Relaxed structures from a DFT study of interstitial Pd in HfZrO4 (P-1)

They can include metastable forms and reference structures, such as a clean host or a free molecule. Learned potentials proposed many of the starting structures, and made any amorphous part.

A periodic cell (Hf24O96PdZr24, charge +1, atomic moments summing to 1 μB), relaxed in r2SCAN with forces of up to 0.16 eV/Å left:
145
Lattice="4.2063 -10.4216 -5.2528 -4.2767 -10.3946 5.2606 -6.9153 -0.0147 -10.4522" pbc="T T T"
Zr -3.629 -10.677 -14.178
O -2.545 -9.079 -13.009
O -4.331 -11.314 -12.257
O -4.334 -6.093 -12.258
Zr -0.965 -10.263 -12.007
Hf -3.169 -12.829 -11.55
Hf -3.154 -7.608 -11.578
O -4.874 -13.904 -11.254
O -4.859 -8.69 -11.27
O -6.802 -16.911 -10.606
O -6.71 -11.713 -10.558
O -1.595 -11.711 -10.589
O -6.69 -6.495 -10.561
O -6.679 -1.302 -10.559
O -2.024 -9.148 -10.385
O -4.038 -17.267 -9.735
O -3.878 -6.968 -9.664
O -3.903 -12.171 -9.646
Hf -5.856 -18.424 -9.508
Hf -5.625 -13.245 -9.355
Hf -5.608 -8.031 -9.368
Hf -0.474 -8.039 -9.375
Hf -5.588 -2.838 -9.367
Zr -2.698 -5.448 -8.951
Zr -7.911 -15.828 -8.931
Zr -2.689 -15.795 -8.928
Zr -7.826 -10.655 -8.923
Zr -2.719 -10.638 -8.947
Zr -7.815 -5.432 -8.923
O -4.444 -9.542 -8.658
O 0.697 -9.546 -8.661
O -4.431 -4.358 -8.661
O -4.445 -14.755 -8.634
O -6.363 -16.957 -7.99
O -1.132 -11.77 -7.975
O -1.11 -6.573 -7.978
O -6.25 -11.776 -7.942
O -6.238 -6.578 -7.936
O -6.235 -1.382 -7.942
Pd -3.961 -18.231 -7.842
O -6.769 -14.258 -7.715
O -1.626 -14.255 -7.74
O -6.749 -9.064 -7.705
O -1.621 -9.058 -7.746
O -6.727 -3.867 -7.707
O -8.56 -11.293 -6.996
O -3.428 -11.279 -7.021
O 1.7 -11.294 -7.037
O -8.557 -6.091 -7.022
O -3.415 -6.095 -7.024
O -3.358 -16.399 -6.906
Zr -0.044 -10.204 -6.759
Zr -5.196 -15.376 -6.723
Zr -5.161 -10.189 -6.731
Zr -5.14 -4.999 -6.735
Hf -7.401 -12.807 -6.299
Hf -2.272 -12.799 -6.315
Hf -7.386 -7.598 -6.308
Hf -2.251 -7.606 -6.314
Hf -2.075 -18.027 -6.166
O 1.124 -8.668 -6.066
O -9.121 -13.875 -6.006
O -4.003 -13.854 -6.032
O -9.154 -8.651 -6.046
O -3.981 -8.669 -6.018
O -3.956 -3.466 -6.036
O -3.892 -19.186 -5.941
O -5.823 -16.914 -5.353
O -0.687 -6.487 -5.351
O -5.83 -11.685 -5.322
O -0.694 -11.699 -5.349
O -5.836 -6.488 -5.297
O -6.307 -14.346 -5.1
O -1.18 -14.334 -5.122
O -6.313 -9.118 -5.069
O -1.17 -9.142 -5.121
O -6.265 -3.925 -5.093
O -1.149 -3.923 -5.124
O -2.983 -17.379 -4.376
O -8.132 -12.179 -4.389
O -3.016 -12.155 -4.416
O 2.113 -12.172 -4.435
O 2.12 -6.968 -4.447
O -3.001 -6.946 -4.412
O -2.986 -1.732 -4.428
Hf -4.736 -13.224 -4.123
Hf 0.391 -13.232 -4.147
Hf -4.706 -8.028 -4.104
Hf 0.401 -8.03 -4.148
Hf -4.69 -2.808 -4.132
Zr -1.832 -15.811 -3.688
Zr -6.941 -10.656 -3.699
Zr -1.809 -10.643 -3.711
Zr -1.798 -5.428 -3.71
O -8.782 -9.637 -3.519
O 1.564 -9.554 -3.451
O -3.576 -14.738 -3.426
O 1.563 -14.748 -3.446
O -3.527 -9.544 -3.425
O -3.529 -4.323 -3.426
O -0.261 -16.973 -2.723
O -5.368 -11.773 -2.706
O -0.225 -11.778 -2.729
O -5.315 -6.557 -2.673
O -0.22 -6.565 -2.735
O -0.753 -19.466 -2.5
O -5.886 -14.255 -2.479
O -0.743 -14.261 -2.497
O -0.725 -9.057 -2.495
O -0.719 -3.844 -2.501
O -5.774 -9.074 -2.432
O -2.578 -16.463 -1.784
O -7.691 -11.276 -1.788
O -2.519 -11.294 -1.789
O -2.509 -6.067 -1.779
Zr -4.31 -15.376 -1.498
Zr 0.845 -15.392 -1.534
Zr -4.226 -10.203 -1.491
Zr 0.854 -10.193 -1.52
Zr -4.231 -4.959 -1.504
Zr 0.864 -4.979 -1.519
Hf -1.455 -18.001 -1.127
Hf -6.511 -12.786 -1.066
Hf -1.367 -12.806 -1.072
Hf -1.345 -7.592 -1.083
Hf -1.335 -2.389 -1.083
O -3.098 -13.867 -0.792
O -3.065 -8.653 -0.784
O -3.056 -3.449 -0.795
O -4.942 -11.676 -0.088
O -4.827 -6.443 -0.039
O -0.395 -19.573 0.07
O -0.278 -14.34 0.119
O -0.257 -9.135 0.121
O -0.25 -3.923 0.119
O -5.334 -9.119 0.184
O -2.122 -12.149 0.823
O -2.068 -6.954 0.835
Hf -3.853 -13.21 1.103
Hf -3.765 -8.015 1.158
Zr -6.065 -10.624 1.565
O -2.701 -14.722 1.82
O -2.642 -9.553 1.815
O -4.477 -11.755 2.527
Zr -3.389 -10.205 3.719

A periodic cell (Hf24O96PdZr24, charge +3, atomic moments summing to 0.9 μB), relaxed in r2SCAN:
145
Lattice="4.2063 -10.4216 -5.2528 -4.2767 -10.3946 5.2606 -6.9153 -0.0147 -10.4522" pbc="T T T"
Zr -3.608 -10.646 -14.186
O -2.525 -9.074 -12.973
O -4.316 -11.287 -12.238
O -4.275 -6.08 -12.246
Zr -0.94 -10.216 -11.997
Hf -3.122 -7.612 -11.553
Hf -3.153 -12.827 -11.542
O -4.886 -13.878 -11.269
O -4.87 -8.65 -11.265
O -6.746 -16.898 -10.556
O -6.724 -11.69 -10.561
O -1.577 -11.724 -10.581
O -6.688 -1.287 -10.565
O -6.584 -6.438 -10.489
O -2.04 -9.159 -10.36
O -3.916 -17.408 -9.651
O -3.901 -12.179 -9.647
O -3.83 -6.985 -9.616
Hf -5.663 -18.444 -9.363
Hf -5.634 -13.229 -9.375
Hf -0.476 -8.041 -9.391
Hf -5.6 -2.826 -9.364
Hf -5.53 -8.031 -9.303
Zr -2.78 -15.833 -8.96
Zr -2.689 -10.667 -8.952
Zr -7.845 -15.841 -8.92
Zr -7.854 -10.639 -8.913
Zr -7.809 -5.384 -8.885
Zr -2.675 -5.435 -8.934
O -4.47 -14.771 -8.68
O -4.427 -9.583 -8.668
O 0.691 -9.554 -8.678
O -4.426 -4.358 -8.658
O -1.121 -11.796 -7.96
O -1.105 -6.59 -7.954
O -6.245 -1.367 -7.951
O -6.26 -16.983 -7.943
O -6.265 -11.779 -7.949
O -6.247 -6.572 -7.924
O -6.745 -14.268 -7.712
O -1.631 -14.288 -7.736
O -6.746 -9.062 -7.74
O -1.618 -9.075 -7.734
O -6.727 -3.856 -7.714
O -3.391 -16.493 -7.037
O -8.566 -11.278 -7.006
O -3.432 -11.303 -7.028
O 1.703 -11.292 -7.039
O -8.566 -6.052 -6.995
O -3.409 -6.101 -6.981
Zr -5.184 -10.252 -6.78
Zr -0.022 -10.201 -6.759
Zr -5.138 -4.996 -6.751
Zr -5.176 -15.411 -6.73
Hf -7.462 -7.604 -6.361
Hf -2.289 -18.044 -6.31
Hf -7.393 -12.809 -6.299
Hf -2.276 -12.805 -6.322
Hf -2.239 -7.639 -6.346
O -4.023 -8.677 -6.054
O -3.997 -19.099 -6.032
O -9.116 -13.852 -6.009
O -3.98 -13.891 -6.03
O 1.144 -8.664 -6.042
O -9.163 -8.649 -6.048
O -3.947 -3.491 -6.017
O -5.868 -6.506 -5.352
O -5.817 -16.897 -5.324
O -5.825 -11.71 -5.318
O -0.689 -11.704 -5.344
O -0.729 -6.485 -5.317
O -6.408 -9.198 -5.176
O -6.304 -14.348 -5.099
O -1.181 -14.336 -5.119
O -1.184 -9.136 -5.11
O -6.268 -3.945 -5.103
O -1.126 -3.922 -5.123
O -3.015 -17.378 -4.423
O -8.153 -12.179 -4.393
O 2.111 -12.151 -4.435
O -3.032 -12.127 -4.425
O -3.08 -6.942 -4.395
O 2.127 -6.943 -4.432
O -2.978 -1.758 -4.414
Hf -4.985 -8.051 -4.329
Hf 0.42 -8 -4.153
Hf -4.742 -13.238 -4.136
Hf 0.406 -13.236 -4.141
Hf -4.694 -2.828 -4.129
Zr -1.849 -15.841 -3.705
Zr -7.007 -10.666 -3.684
Zr -1.776 -10.686 -3.736
Zr -1.731 -5.323 -3.712
O -3.584 -9.513 -3.471
O -3.574 -14.749 -3.426
O 1.562 -14.739 -3.437
O -8.717 -9.556 -3.418
O 1.526 -9.548 -3.429
O -3.508 -4.347 -3.399
O -0.252 -16.967 -2.729
O -5.369 -11.77 -2.702
O -0.24 -11.754 -2.728
O -5.266 -6.625 -2.712
O -0.19 -6.538 -2.68
Pd -3.044 -7.805 -2.604
O -0.765 -19.451 -2.511
O -5.874 -14.259 -2.474
O -0.749 -14.246 -2.504
O -5.888 -9.083 -2.532
O -0.802 -8.999 -2.496
O -0.707 -3.85 -2.51
O -2.562 -16.488 -1.787
O -7.689 -11.299 -1.767
O -2.567 -11.271 -1.811
O -2.492 -6.102 -1.738
Zr -4.281 -15.391 -1.507
Zr 0.819 -15.375 -1.513
Zr -4.345 -10.297 -1.5
Zr 0.908 -10.207 -1.506
Zr 0.93 -4.955 -1.527
Zr -4.3 -4.932 -1.474
Hf -1.395 -18.001 -1.073
Hf -6.533 -12.813 -1.057
Hf -1.382 -12.793 -1.083
Hf -1.334 -2.382 -1.075
Hf -1.091 -7.572 -0.886
O -3.099 -13.862 -0.798
O -2.999 -8.674 -0.817
O -3.045 -3.49 -0.787
O -4.95 -11.698 -0.088
O -4.893 -6.484 -0.1
O -0.329 -19.539 0.12
O -0.294 -14.318 0.117
O -5.348 -9.135 0.105
O -0.209 -9.115 0.141
O -0.252 -3.911 0.107
O -2.128 -12.131 0.806
O -2.052 -6.945 0.843
Hf -3.82 -13.202 1.107
Hf -3.837 -7.981 1.135
Zr -6.072 -10.624 1.557
O -2.664 -14.716 1.817
O -2.669 -9.522 1.768
O -4.48 -11.755 2.523
Zr -3.402 -10.185 3.723

A periodic cell (Hf12O48PdZr12, charge -1, atomic moments summing to 0.8 μB), relaxed in r2SCAN with forces of up to 0.15 eV/Å left:
73
Lattice="-6.0065 5.1987 -5.2178 -6.0416 -5.2094 -5.2139 -3.3502 0.0228 10.493" pbc="T T T"
O -8.553 -0.875 -7.011
Zr -10.27 0.241 -6.722
Hf -7.376 -2.386 -6.317
Hf -7.356 2.824 -6.316
O -9.076 1.76 -6.03
O -10.904 -1.241 -5.319
O -6.307 -3.904 -5.106
O -11.383 1.328 -5.085
O -6.285 1.292 -5.112
O -8.127 -1.73 -4.407
O -8.105 3.487 -4.427
Hf -9.859 -2.809 -4.138
Hf -9.813 2.431 -4.132
Zr -6.944 -0.198 -3.718
Zr -11.927 -0.141 -3.608
O -8.667 0.894 -3.431
O -10.417 -1.339 -2.681
O -5.358 -1.331 -2.729
O -5.319 3.87 -2.722
O -5.865 -3.835 -2.479
O -5.841 1.392 -2.503
O -10.897 1.376 -2.437
O -2.523 -0.856 -1.813
O -12.782 -0.801 -1.769
O -7.611 -0.783 -1.787
O -7.648 4.307 -1.819
Zr -9.352 0.241 -1.461
Zr -4.239 0.235 -1.542
Hf -6.497 -2.347 -1.088
Hf -6.442 2.823 -1.063
O -8.273 -3.303 -0.908
O -8.193 1.796 -0.778
O -3.056 1.764 -0.824
O -4.898 -1.26 -0.124
O -10.07 -1.243 -0.087
O -5.353 1.264 0.075
O -10.513 1.278 0.163
O -7.266 -1.663 0.749
Pd -8.253 4.912 0.748
O -12.405 -1.688 0.821
Hf -8.973 -2.816 1.047
O -6.977 3.205 0.979
Hf -8.941 2.343 1.136
Zr -6.054 -0.21 1.498
Zr -0.906 -0.203 1.52
Zr -11.184 -0.214 1.553
O -7.833 0.8 1.798
O -2.647 0.893 1.77
O -12.901 0.913 1.879
O -7.535 -3.924 2.064
O -9.618 -1.362 2.525
O -4.487 -1.33 2.474
O -9.607 3.798 2.583
O -4.996 1.401 2.683
O -10.089 -3.843 2.765
O -10.094 1.344 2.777
O -6.787 -0.872 3.43
Zr -8.507 0.227 3.737
Zr -3.411 0.253 3.679
Zr -8.507 -4.918 3.752
Hf -5.602 2.844 4.129
Hf -5.656 -2.38 4.159
O -7.356 1.801 4.398
O -7.31 -3.485 4.572
O -9.162 -1.251 5.147
O -4.175 -1.306 5.084
O -9.14 3.978 5.162
O -4.653 1.38 5.292
O -6.394 -1.694 6.072
Hf -8.055 2.433 6.332
Hf -8.073 -2.785 6.383
Zr -5.129 -0.176 6.738
O -6.885 0.93 7.038

A periodic cell (Hf24O96PdZr24, charge +1, atomic moments summing to 1 μB), relaxed in r2SCAN with forces of up to 0.19 eV/Å left:
145
Lattice="4.2063 -10.4216 -5.2528 -4.2767 -10.3946 5.2606 -6.9153 -0.0147 -10.4522" pbc="T T T"
Zr -3.599 -10.651 -14.182
O -2.521 -9.066 -12.973
O -4.31 -6.095 -12.258
O -4.307 -11.289 -12.248
Zr -0.939 -10.204 -11.991
Hf -3.146 -12.816 -11.553
Hf -3.134 -7.609 -11.555
O -4.866 -13.877 -11.251
O -4.856 -8.668 -11.267
O -6.744 -16.896 -10.56
O -1.576 -11.703 -10.581
O -6.702 -6.499 -10.569
O -6.695 -1.289 -10.57
O -6.629 -11.659 -10.502
O -2.052 -9.145 -10.354
O -3.893 -6.969 -9.654
O -3.924 -17.371 -9.647
O -3.87 -12.178 -9.635
Hf -5.656 -18.432 -9.367
Hf -0.474 -8.05 -9.387
Hf -5.614 -8.03 -9.366
Hf -5.606 -2.833 -9.365
Hf -5.565 -13.239 -9.309
Zr -2.712 -15.864 -8.941
Zr -7.865 -15.845 -8.906
Zr -7.832 -10.606 -8.896
Zr -2.701 -10.639 -8.944
Zr -2.716 -5.461 -8.943
Zr -7.819 -5.444 -8.931
O -4.442 -14.775 -8.652
O 0.681 -9.573 -8.682
O -4.446 -9.549 -8.666
O -4.441 -4.355 -8.668
O -1.124 -11.788 -7.957
O -1.122 -6.597 -7.96
O -6.228 -1.367 -7.954
O -6.277 -16.976 -7.942
O -6.266 -11.774 -7.935
O -6.235 -6.577 -7.949
O -6.759 -14.267 -7.713
O -1.634 -14.274 -7.727
O -6.749 -9.06 -7.712
O -1.613 -9.078 -7.728
O -6.733 -3.858 -7.715
O -3.441 -16.499 -7.008
O -8.583 -11.266 -6.998
O -3.441 -11.294 -7.044
O 1.7 -11.304 -7.043
O -8.531 -6.094 -7.007
O -3.421 -6.099 -7.022
Zr -5.162 -10.192 -6.751
Zr -0.025 -10.208 -6.756
Zr -5.183 -15.42 -6.742
Zr -5.152 -4.995 -6.739
Hf -2.285 -18.023 -6.321
Hf -7.457 -12.804 -6.338
Hf -2.274 -12.805 -6.336
Hf -7.376 -7.605 -6.289
Hf -2.259 -7.616 -6.318
O -4.042 -13.847 -6.066
O 1.16 -8.674 -6.058
O -4.009 -19.086 -6.029
O -9.158 -13.864 -6.022
O -9.106 -8.668 -6.008
O -3.965 -8.689 -6.023
O -3.951 -3.478 -6.036
O -5.893 -11.693 -5.364
O -0.683 -6.497 -5.358
O -5.838 -16.903 -5.317
O -0.711 -16.901 -5.346
O -0.72 -11.7 -5.317
O -5.803 -6.499 -5.325
O -6.399 -14.367 -5.139
O -1.199 -14.333 -5.091
O -6.286 -9.139 -5.1
O -1.147 -9.134 -5.115
O -6.265 -3.937 -5.098
O -1.113 -3.937 -5.149
O -3.129 -12.047 -4.517
O -3.006 -17.413 -4.407
O -8.163 -12.164 -4.4
O 2.114 -12.155 -4.43
O -2.994 -6.957 -4.415
O 2.129 -6.939 -4.45
O -2.97 -1.756 -4.429
Hf -4.945 -13.198 -4.252
Hf 0.426 -8.016 -4.153
Hf 0.407 -13.234 -4.123
Hf -4.715 -8.032 -4.124
Hf -4.7 -2.819 -4.136
Zr -1.828 -15.882 -3.729
Zr -7.004 -10.612 -3.696
Zr -1.777 -10.585 -3.697
Zr -1.811 -5.426 -3.714
O -3.701 -14.905 -3.578
O 1.585 -14.751 -3.443
O -8.71 -9.523 -3.4
O -3.531 -9.538 -3.403
O 1.588 -9.528 -3.444
O -3.535 -4.33 -3.424
O -5.451 -11.739 -2.751
O -0.252 -16.985 -2.728
Pd -2.936 -13.134 -2.712
O -0.193 -11.758 -2.686
O -5.342 -6.565 -2.711
O -0.223 -6.56 -2.743
O -0.77 -19.467 -2.5
O -5.907 -14.256 -2.506
O -5.858 -9.049 -2.484
O -0.719 -9.047 -2.505
O -0.713 -3.846 -2.514
O -0.663 -14.272 -2.449
O -2.572 -16.483 -1.811
O -7.702 -11.274 -1.763
O -2.522 -6.071 -1.789
O -2.485 -11.249 -1.718
Zr -4.331 -15.446 -1.516
Zr 0.885 -15.407 -1.509
Zr -4.288 -10.175 -1.499
Zr 0.888 -10.165 -1.522
Zr -4.253 -4.977 -1.5
Zr 0.863 -4.989 -1.527
Hf -1.395 -17.995 -1.087
Hf -6.523 -12.788 -1.081
Hf -1.363 -7.589 -1.082
Hf -1.343 -2.394 -1.081
Hf -1.176 -12.798 -0.916
O -3.083 -8.665 -0.796
O -3.073 -3.457 -0.783
O -2.986 -13.965 -0.729
O -4.917 -11.704 -0.119
O -0.312 -19.526 0.117
O -5.395 -9.14 0.13
O -0.27 -9.119 0.113
O -0.262 -3.928 0.113
O -0.222 -14.322 0.17
O -2.109 -6.943 0.815
O -2.082 -12.15 0.855
Hf -3.846 -13.218 1.113
Hf -3.826 -8.018 1.107
Zr -6.066 -10.631 1.543
O -2.67 -14.721 1.829
O -2.663 -9.521 1.815
O -4.477 -11.757 2.515
Zr -3.4 -10.163 3.738

A periodic cell (Hf12O48PdZr12, charge +1, atomic moments summing to 1 μB), relaxed in r2SCAN with forces of up to 0.14 eV/Å left:
73
Lattice="-6.0065 5.1987 -5.2178 -6.0416 -5.2094 -5.2139 -3.3502 0.0228 10.493" pbc="T T T"
O -8.537 -0.875 -7.016
Zr -10.272 0.212 -6.713
Hf -7.415 -2.413 -6.287
Hf -7.365 2.806 -6.273
O -9.094 1.753 -6.023
O -10.928 -1.288 -5.315
O -6.277 -3.936 -5.081
O -11.398 1.277 -5.08
O -6.303 1.27 -5.144
O -8.143 -1.761 -4.392
O -8.101 3.447 -4.379
Hf -9.858 -2.826 -4.101
Hf -9.829 2.386 -4.107
Zr -12.055 -0.224 -3.682
Zr -6.94 -0.233 -3.714
O -8.665 0.857 -3.431
O -10.473 -1.372 -2.699
O -5.312 -1.342 -2.735
O -5.33 3.84 -2.71
O -5.848 -3.839 -2.478
O -5.813 1.347 -2.516
O -10.955 1.358 -2.471
O -7.627 -0.872 -1.785
O -2.469 -0.843 -1.751
O -7.621 4.341 -1.752
O -12.731 -0.839 -1.731
Zr -9.364 0.209 -1.503
Zr -4.252 0.218 -1.498
Zr -14.445 0.235 -1.407
Hf -6.462 -2.383 -1.076
Hf -6.456 2.812 -1.075
O -8.177 -3.449 -0.785
O -3.069 1.728 -0.773
O -8.185 1.751 -0.803
O -10.045 -1.274 -0.097
O -4.889 -1.275 -0.09
O -10.503 1.272 0.115
O -5.39 1.275 0.127
O -12.39 -1.755 0.822
O -7.211 -1.725 0.808
O -7.194 3.447 0.839
Hf -8.905 -2.796 1.11
Hf -8.922 2.394 1.09
Zr -11.234 -0.224 1.504
Zr -6.026 -0.218 1.536
Zr -0.915 -0.21 1.539
O -7.782 -4.333 1.84
O -12.95 0.846 1.827
O -7.808 0.848 1.789
O -2.652 0.871 1.82
O -9.644 -1.35 2.487
O -4.466 -1.348 2.551
O -9.467 3.823 2.605
O -10.169 1.4 2.705
O -10.027 -3.836 2.828
O -4.966 1.341 2.772
O -6.868 -0.974 3.385
Zr -8.708 0.205 3.586
Zr -3.338 0.232 3.749
Hf -5.553 2.829 4.149
Hf -5.54 -2.42 4.176
O -7.381 1.832 4.357
O -7.281 -3.433 4.494
O -9.219 -1.287 5.124
O -3.977 -1.269 5.178
O -9.132 3.947 5.195
Pd -6.825 0 5.273
O -4.409 1.31 5.405
O -6.242 -1.821 6.181
Hf -8.076 -2.809 6.382
Hf -8.09 2.441 6.353
Zr -4.922 -0.179 6.94
O -6.763 0.996 7.146

A periodic cell (Hf12O48PdZr12, charge +3, atomic moments summing to 0.9 μB), relaxed in r2SCAN with forces of up to 0.20 eV/Å left:
73
Lattice="-6.0065 5.1987 -5.2178 -6.0416 -5.2094 -5.2139 -3.3502 0.0228 10.493" pbc="T T T"
O -8.541 -0.878 -7.009
Zr -10.257 0.208 -6.756
Hf -7.382 -2.404 -6.325
Hf -7.353 2.758 -6.328
O -9.131 1.76 -6.005
O -10.837 -1.259 -5.244
O -11.535 1.222 -5.173
O -6.284 -3.926 -5.125
O -6.314 1.274 -5.084
O -8.093 -1.757 -4.38
Hf -10.149 2.395 -4.272
O -8.236 3.468 -4.349
Hf -9.78 -2.838 -4.063
Zr -6.875 -0.265 -3.72
Zr -12.112 -0.244 -3.659
O -8.703 0.902 -3.468
O -10.486 -1.369 -2.668
O -5.366 -1.382 -2.736
O -5.315 3.841 -2.68
Pd -8.165 2.586 -2.599
O -5.878 -3.868 -2.53
O -11.016 1.33 -2.522
O -5.765 1.326 -2.451
O -12.82 -0.908 -1.771
O -7.713 -0.855 -1.81
O -2.499 -0.909 -1.771
O -7.627 4.271 -1.731
Zr -9.497 0.101 -1.485
Zr -14.539 0.212 -1.477
Zr -4.2 0.188 -1.516
Hf -6.583 -2.397 -1.133
O -8.094 1.704 -0.851
Hf -6.182 2.777 -0.93
O -8.271 -3.479 -0.817
O -3.063 1.745 -0.788
O -5.005 -1.291 -0.156
O -10.083 -1.309 -0.071
O -10.47 1.268 0.103
O -5.317 1.266 0.173
O -7.263 -1.771 0.804
O -7.199 3.413 0.803
O -12.396 -1.733 0.855
Hf -8.983 -2.834 1.128
Hf -8.977 2.415 1.128
Zr -6.123 -0.216 1.532
Zr -0.827 -0.127 1.501
Zr -11.184 -0.224 1.555
O -7.822 -4.358 1.812
O -2.611 0.828 1.826
O -12.903 0.894 1.848
O -7.823 0.883 1.788
O -9.606 -1.358 2.525
O -4.558 -1.355 2.47
O -9.568 3.831 2.532
O -10.11 -3.854 2.771
O -10.111 1.366 2.76
O -4.958 1.354 2.753
O -6.808 -0.867 3.45
Zr -8.524 0.216 3.74
Zr -3.448 0.24 3.738
Hf -5.636 -2.387 4.143
Hf -5.627 2.787 4.179
O -7.32 -3.478 4.44
O -7.345 1.739 4.461
O -9.151 -1.268 5.146
O -4.011 -1.299 5.102
O -9.21 3.928 5.19
O -4.522 1.265 5.363
O -6.329 -1.742 6.048
Hf -8.046 -2.79 6.33
Hf -8.038 2.383 6.367
Zr -5.15 -0.219 6.77
O -6.867 0.863 7.06

A periodic cell (Hf12O48PdZr12, charge +2), relaxed in r2SCAN with forces of up to 0.19 eV/Å left:
73
Lattice="-6.0065 5.1987 -5.2178 -6.0416 -5.2094 -5.2139 -3.3502 0.0228 10.493" pbc="T T T"
O -8.621 -0.911 -6.979
Zr -10.534 0.188 -6.88
Hf -7.285 2.826 -6.315
O -9.097 1.736 -6.065
O -10.996 -1.295 -5.349
Pd -8.581 0.006 -5.207
O -6.272 -3.926 -5.136
O -11.417 1.286 -5.124
O -6.172 1.296 -5.059
O -8.126 3.445 -4.43
O -8.072 -1.725 -4.348
Hf -9.881 -2.821 -4.093
Hf -9.88 2.459 -4.103
Zr -12.065 -0.222 -3.689
Zr -6.631 -0.191 -3.525
O -8.544 0.918 -3.431
O -5.377 3.851 -2.769
O -10.432 -1.329 -2.716
O -5.215 -1.396 -2.64
O -5.944 -3.804 -2.547
O -10.908 1.367 -2.494
O -5.749 1.36 -2.422
O -12.734 -0.852 -1.752
O -2.453 -0.868 -1.762
O -7.58 -0.83 -1.75
O -7.615 4.361 -1.783
Zr -14.472 0.219 -1.481
Zr -9.376 0.202 -1.482
Zr -4.149 0.232 -1.44
Hf -6.504 2.809 -1.055
Hf -6.49 -2.377 -1.023
O -8.212 -3.429 -0.775
O -8.206 1.742 -0.795
O -3.001 1.769 -0.765
O -10.006 -1.254 -0.067
O -4.889 -1.268 -0.052
O -10.511 1.279 0.153
O -5.356 1.282 0.155
O -7.221 3.452 0.84
O -12.308 -1.723 0.884
O -7.219 -1.734 0.862
Hf -8.946 -2.802 1.138
Hf -8.938 2.399 1.128
Zr -0.971 -0.22 1.462
Zr -11.143 -0.178 1.566
Zr -6.046 -0.193 1.568
O -7.771 -4.327 1.814
O -12.942 0.848 1.831
O -7.782 0.879 1.841
O -2.663 0.887 1.788
O -4.445 -1.331 2.534
O -9.541 3.846 2.54
O -9.609 -1.341 2.582
O -10.067 -3.843 2.769
O -10.086 1.355 2.801
O -4.935 1.389 2.76
O -6.738 -0.844 3.493
Zr -3.348 0.244 3.744
Zr -8.452 0.247 3.776
Hf -10.636 -2.434 4.189
Hf -5.566 -2.372 4.167
Hf -5.539 2.835 4.173
O -7.294 -3.437 4.441
O -7.256 1.785 4.459
O -3.999 -1.263 5.14
O -9.117 3.953 5.146
O -9.099 -1.261 5.212
O -4.471 1.299 5.377
O -6.295 -1.75 6.084
Hf -8.019 -2.795 6.327
Hf -7.973 2.424 6.355
Zr -5.122 -0.207 6.774
O -6.863 0.87 7.079

A periodic cell (Hf12O48PdZr12, charge +4), relaxed in HSE06 with forces of up to 0.17 eV/Å left:
73
Lattice="-6.0065 5.1987 -5.2178 -6.0416 -5.2094 -5.2139 -3.3502 0.0228 10.493" pbc="T T T"
O -8.616 -0.996 -7.125
Zr -10.228 0.205 -6.657
Hf -7.397 -2.428 -6.318
Hf -7.284 2.743 -5.996
O -9.004 1.605 -5.873
O -10.872 -1.275 -5.334
O -6.274 -3.923 -5.108
O -11.375 1.278 -5.061
O -6.163 1.268 -5.024
O -8.116 -1.716 -4.476
O -8.122 3.527 -4.355
Hf -4.85 -2.772 -4.186
Hf -9.81 -2.838 -4.13
Hf -9.83 2.377 -4.08
Zr -11.998 -0.197 -3.671
Zr -6.921 -0.236 -3.715
O -8.59 0.89 -3.385
O -10.452 -1.338 -2.713
O -5.351 -1.347 -2.748
O -5.279 3.867 -2.728
O -5.744 -3.882 -2.503
O -5.742 1.322 -2.473
O -10.899 1.34 -2.398
O -2.578 -1.277 -1.984
O -12.831 -0.942 -1.847
O -7.63 -0.927 -1.842
O -7.605 4.32 -1.806
Zr -9.27 0.155 -1.567
Zr -4.245 0.176 -1.521
Zr -14.4 0.282 -1.436
Hf -6.421 -2.401 -1.079
Hf -6.374 2.834 -1.141
O -8.125 -3.48 -0.756
O -2.982 1.575 -0.769
O -8.181 1.729 -0.816
O -4.859 -1.278 -0.12
O -10.019 -1.176 -0.09
O -5.352 1.278 0.104
O -10.604 1.466 0.444
O -7.113 3.542 0.739
O -12.361 -1.656 0.773
O -7.179 -1.668 0.785
Hf -8.684 2.439 1
Hf -8.821 -2.782 1.101
Zr -5.991 -0.18 1.513
Zr -11.101 -0.363 1.575
Zr -0.868 -0.185 1.562
O -7.717 -4.293 1.878
O -7.765 0.91 1.87
O -2.546 0.937 1.852
O -12.728 1.139 1.898
Pd -11.347 2.513 1.966
O -9.735 3.7 2.374
O -9.575 -1.385 2.535
O -4.468 -1.321 2.483
O -4.902 1.358 2.725
O -10.038 -3.925 2.776
O -10.194 1.273 2.965
O -6.778 -0.885 3.416
Zr -3.286 0.262 3.693
Zr -8.414 0.232 3.766
Hf -5.547 -2.313 4.074
Hf -5.541 2.844 4.117
O -7.258 -3.468 4.511
O -7.224 1.697 4.496
O -9.15 -1.256 5.127
O -4.037 -1.188 5.068
O -9.092 3.979 5.166
O -4.405 1.394 5.338
O -6.391 -1.582 5.999
Hf -7.959 2.408 6.389
Zr -5.046 0.027 6.693
O -6.755 0.938 7.138
